formula, space group, theory, result
monoclinic In₃Ga₂P₄Sb, "Cm, No. 8", PET-OMAD-S (machine-learned potential), polycrystalline shear modulus in the Voigt-Reuss-Hill approximation 31.75 GPa; Young's modulus E in the Hill approximation 81.62 GPa; highest Γ-point phonon frequency of the simulation cell 349.5 cm⁻¹; mixing energy relative to In₅P₄Sb and Ga₅P₄Sb in the Cm structure 4.371 meV/atom; polycrystalline Poisson's ratio ν (Hill average) 0.285; estimated Vickers hardness (empirical correlation) 4.795 GPa
TaRhNi, P63/mmc, GGA-PBEsol, polycrystalline shear modulus in the Voigt-Reuss-Hill approximation 89.79 GPa; Young's modulus E in the Hill approximation 242.0 GPa; single-crystal elastic constant C11 417.2 GPa; single-crystal elastic constant C12 257.7 GPa; single-crystal elastic constant C13 131.1 GPa; single-crystal elastic constant C33 503.6 GPa
MgRh3B, P63/mmc, PET-OMAD-S (machine-learned potential), polycrystalline shear modulus in the Voigt-Reuss-Hill approximation 72.87 GPa; Young's modulus E in the Hill approximation 192.7 GPa; single-crystal elastic constant C11 312.8 GPa; single-crystal elastic constant C12 146.0 GPa; single-crystal elastic constant C13 120.3 GPa; single-crystal elastic constant C33 247.3 GPa
Na4Zn, I4/mmm, PET-OMAD-S (machine-learned potential), polycrystalline shear modulus in the Voigt-Reuss-Hill approximation 4.86 GPa; Young's modulus E in the Hill approximation 12.64 GPa; single-crystal elastic constant C11 15.99 GPa; single-crystal elastic constant C12 5.94 GPa; single-crystal elastic constant C13 9.26 GPa; single-crystal elastic constant C33 13.46 GPa